DFT results

Formula	System	Theory	Remark	Result
BAs:C (F-43m, [C] = 2.3×10²¹ cm⁻³, 6.25% of the As sublattice)	periodically doped with neutral impurities, r2SCAN cell parameters from before doping, excluding SOC	TASK on r²SCAN geometries	not checked against measurements	Fermi level below the valence band edge (undoped host with as many holes in rigid bands) 0.669 eV; density of states at the Fermi level (undoped host with as many holes in rigid bands) 5.8e+21 per eV per cm³
AlSb:C (F-43m, N_C = 5.4×10²⁰ cm⁻³, 3.12% of Sb sites)	ordered doping with neutral centers, lattice parameters constrained to undoped r2SCAN+rVV10 values, excluding spin-orbit coupling	r²SCAN	not checked against measurements	Fermi level below the valence band edge (undoped host with as many holes in jellium) 0.174 eV
B-substituted diamond (Fd-3m, B/(B+C) = 0.781%, B content 1.4×10²¹ cm⁻³)	periodically doped with neutral impurities, r2SCAN cell parameters from before doping, excluding SOC	r²SCAN	not checked against measurements	Fermi level below the valence band edge 0.325 eV; Fermi level below the conduction band edge 4.551 eV
InSb:Ge (F-43m, N_Ge = 4.5×10²⁰ cm⁻³, 3.12% of Sb sites)	ordered doping with neutral centers, lattice parameters constrained to undoped r2SCAN+rVV10 values, excluding spin-orbit coupling	r²SCAN	not checked against measurements	Fermi level below the valence band edge (undoped host with as many holes in jellium) 0.199 eV
B-substituted diamond (Fd-3m, B/(B+C) = 3.12%, B content 5.5×10²¹ cm⁻³)	periodically doped with neutral impurities, r2SCAN cell parameters from before doping, excluding SOC	HSE06 on r²SCAN geometries	not checked against measurements; the Fermi level is uncertain	Fermi level below the valence band edge 0.802 eV; Fermi level below the conduction band edge 5.787 eV
InSb (F-43m) with C on 6.25% of the Sb sites (9.0×10²⁰ cm⁻³)	periodic array of neutral dopants, at the undoped r2SCAN+rVV10 lattice, no spin-orbit coupling	r²SCAN	not checked against measurements; the doped cell's gap is inverted	Fermi level below the valence band edge 0.265 eV; Fermi level below the conduction band edge 0.034 eV
HfS2 (P-3m1) with N on 5.56% of the S sites (1.7×10²¹ cm⁻³)	bulk layered crystal, periodic array of neutral dopants, at the undoped r2SCAN+rVV10 lattice, no spin-orbit coupling	LAK on r²SCAN+rVV10 geometries	not checked against measurements	Fermi level below the valence band edge (undoped host with as many holes in jellium) 0.268 eV
Be_B-doped cubic BN (F-43m) at 6.25% B-site occupancy (5.3×10^21 cm^-3)	periodically doped with neutral impurities, r2SCAN cell parameters from before doping, excluding SOC	LAK on r²SCAN geometries	not checked against measurements; the Fermi level is uncertain	Fermi level below the valence band edge 0.447 eV; Fermi level below the conduction band edge 5.971 eV